Crystal	Space group	System	Method	Isotropic surface stress f (tensile positive) [N/m]
Er2Pd2In	P4/mbm	(100) surface, ending in half a plane of In over Pd	r²SCAN	0.7
Nb2PS10	P21212	(010) surface, ending in S over 4 S	r2SCAN+rVV10	0.2
Bi2O2(SO4)	C2/c	(001) surface, ending in Bi over O	r²SCAN	0.0
ThCr2Si2-type CeIr2Si2	-	(103) slab, Ir-terminated, with Si, pattern: 1 of 2 that end so beneath	r²SCAN	-1.2